{"formula": "ZrO1.45N0.36/GaN", "xc": "dielectric-dependent PBE0", "remark": "a learned potential made the glass", "computed Eg,ins [eV]": 4.139}
{"formula": "Y2O3/AlGaAs2", "xc": "dielectric-dependent PBE0", "remark": "a learned potential made the glass; this method failed its lab check", "computed Eg,ins [eV]": 5.464}